Compound; Space group; Case; Method; Remark; Result
PtPdGeSi; Pmc21; -; RPBE; -; average DOS within approximately ±0.2 eV of the Fermi level 0.277 states/eV per atom
Ge2As2O5; P-3m1, no. 164; in the unit cell of Ge2Sb2O5; rev-vdW-DF2; doubtful; average DOS within approximately ±0.2 eV of the Fermi level 0.097 states/eV per atom
ReMoO6; -; isolated sheet; DFT (PBE); doubtful; average DOS within approximately ±0.2 eV of the Fermi level 0.208 states/eV per atom
GaS (gallium(II) sulfide); P6_3/mmc, no. 194; initial structure: NiAs type; PBEsol+D3(BJ); -; "average DOS within approximately ±0.2 eV of the Fermi level 0.279 states/eV per atom; average vF 8.497 10⁵ m/s"